Simulation summary

[r2SCAN] Nb2Co2InSb [I-42d]: strongest infrared line = 260 cm-1, strongest infrared line's intensity = 1772 km/mol, total infrared intensity = 4803 km/mol, highest polar longitudinal frequency = 313 cm-1
[r2SCAN+U] Dy₂NiMnO₆ double perovskite, temp. 600 K: cubic forces at classical thermal displacements percent of harmonic = 20, four phonon percent of heat carrying phonons scattering = 10, tunnelling percent of conductivity = 15
[r2SCAN] CaAl2SiO6 [C2]: strongest Raman line = 665 cm-1, strongest Raman line percent of area = 17, strongest Raman line efficiency = 9.9 ×10⁻⁹ per cm per sr, total Raman efficiency = 60 ×10⁻⁹ per cm per sr, mean electronic permittivity = 2.98
[r2SCAN+SOC] MgCd2O3 [Cc], holes (remark: The undoped crystal's own electrons and holes change the coefficient by 10 μV/K or more up to 10¹⁸ per cm³ at 900 K, and the second set's often at heavier doping and lower temperature too. Those values hang on the gap, and on giving electrons and holes the same relaxation time. r2SCAN usually makes a gap too narrow. HSE06 gives these bands a gap of 2.01 eV): Seebeck coefficient at 300 K (doping 1e+18 per cm³) = 664 μV/K, Seebeck coefficient at 300 K (doping 1e+19 per cm³) = 467 μV/K, Seebeck coefficient at 300 K (doping 1e+20 per cm³) = 283 μV/K, Seebeck coefficient at 300 K (doping 1e+21 per cm³) = 144 μV/K
[r2SCAN+rVV10 and r2SCAN] AgGaTeS [Cc] (remark: signs depend on the cell's orientation): piezoelectric strain coefficient (d11) = -3.2 pC/N, piezoelectric strain coefficient (d12) = 1.7 pC/N, piezoelectric strain coefficient (d13) = 1.4 pC/N, piezoelectric strain coefficient (d15) = -9.0 pC/N, piezoelectric strain coefficient (d24) = 8.6 pC/N, piezoelectric strain coefficient (d26) = 7.7 pC/N
[r2SCAN] Ba₃Hf₂ZrO₉ [P3̄m1], temp. 300 K: cubic forces at classical thermal displacements percent of harmonic = 14, four phonon percent of heat carrying phonons scattering = 16, tunnelling percent of conductivity = 12
[r2SCAN+rVV10] CdGa₄Sb₄S [R3m], temp. 600 K: lattice thermal conductivity within one 100 nm grain (a) = 3.6 W/(m K), lattice thermal conductivity within one 100 nm grain (b) = 3.6 W/(m K), lattice thermal conductivity within one 100 nm grain (c) = 1.9 W/(m K)
[r2SCAN+rVV10] Ba₄P₂Se [I4₁/amd] (remark: has imaginary modes; without LO-TO splitting): highest zone-center phonon = 253 cm-1
[r2SCAN] strontium hexahydroxozincate (Sr₂Zn(OH)₆) [P2₁/c]: highest polar longitudinal frequency = 3685 cm-1
[r2SCAN+SOC] rhombohedral cesium germanium bromide, holes in the valence band: Seebeck coefficient at 900 K (doping 1e+18 per cm³) = 398 μV/K, Seebeck coefficient at 900 K (doping 1e+19 per cm³) = 212 μV/K, Seebeck coefficient at 900 K (doping 1e+20 per cm³) = 86 μV/K
[r2SCAN] Sr₂LaTaN₄ [Pmn2₁]: strongest infrared line = 561 cm-1, strongest infrared line's intensity = 2286 km/mol, total infrared intensity = 8917 km/mol, highest polar longitudinal frequency = 797 cm-1
[r2SCAN] DyNiSb [F-43m]: powder d = 172 pm/V, largest d with pump and harmonic polarised alike = 236 pm/V, refractive index = 4.099, Miller ratio = 0.044 pm/V
[r2SCAN] LaZn3N3 [P63/mmc]: mean phonon frequency (La) = 141 cm-1, mean phonon frequency (Zn) = 158 cm-1, mean phonon frequency (N) = 427 cm-1
[r2SCAN+U] CrWO₄ [Cmmm]: specific heat at 300 K = 0.363 J/(g K)
[r2SCAN+rVV10 and r2SCAN] chalcopyrite silver gallium selenide [I4̄2d] (remark: signs depend on the cell's orientation): piezoelectric stress coefficient (e14) = 0.35 C/m², piezoelectric stress coefficient (e36) = 0.04 C/m²
[r2SCAN] Zn₄B₆O₁₂Te [I4̄3m] (remark: signs depend on the cell's orientation): piezoelectric stress coefficient (e14) = -0.04 C/m²
[r2SCAN+SOC] SrLaAuTe2Se [Cmcm] (remark: The undoped crystal's own electrons and holes change the coefficient by 10 μV/K or more up to 10¹⁸ per cm³ at 900 K, and the second set's often at heavier doping and lower temperature too. Those values hang on the gap, and on giving electrons and holes the same relaxation time. r2SCAN usually makes a gap too narrow. HSE06 gives these bands a gap of 1.34 eV): undoped Seebeck coefficient (a, 600 K) = -234 μV/K, undoped Seebeck coefficient (a, 900 K) = -209 μV/K, undoped Seebeck coefficient (b, 600 K) = 22 μV/K, undoped Seebeck coefficient (b, 900 K) = 112 μV/K, undoped Seebeck coefficient (c, 600 K) = -370 μV/K, undoped Seebeck coefficient (c, 900 K) = -278 μV/K
[r2SCAN+rVV10] Sr2ZnP2 [Ibam]: mean phonon frequency (Sr) = 113 cm-1, mean phonon frequency (Zn) = 149 cm-1, mean phonon frequency (P) = 222 cm-1
[r2SCAN] Mg2Si5N8 [Cc] (remark: signs depend on the cell's orientation): piezoelectric stress coefficient (e31) = 0.10 C/m², piezoelectric stress coefficient (e32) = 0.25 C/m², piezoelectric stress coefficient (e33) = -0.26 C/m², piezoelectric stress coefficient (e35) = 0.18 C/m²
[r2SCAN] Sr3CaSn4O12 [Pm] (remark: without LO-TO splitting): highest zone-center phonon = 743 cm-1
[r2SCAN+rVV10 and r2SCAN] Sr4Bi2O [P21/m]: strongest infrared line = 414 cm-1, strongest infrared line's intensity = 832 km/mol, total infrared intensity = 2777 km/mol, highest polar longitudinal frequency = 437 cm-1
[r2SCAN] Zr₂Pd₂InBi [I4̄2d], temp. 300 K: frequency below which heat is carried in 100 nm grains (50%) = 58 cm-1, frequency below which heat is carried in 100 nm grains (90%) = 146 cm-1
[r2SCAN] yttrium oxyfluoride (YOF) [P2₁/c]: band edge's slope at 300 K (conduction edge at a fixed lattice) = -0.55 meV/K, band edge's zero point shift (conduction edge at a fixed lattice) = -226 meV, band edge's shift at 300 K (conduction edge at a fixed lattice) = -319 meV
[r2SCAN] La₂Pt₂O₅ [P4₂/m]: vibrational free energy (50 K) = 56 meV/atom, vibrational free energy (100 K) = 54 meV/atom, vibrational free energy (200 K) = 42 meV/atom, vibrational free energy (298 K) = 22 meV/atom, vibrational free energy (600 K) = -78 meV/atom, vibrational free energy (1000 K) = -266 meV/atom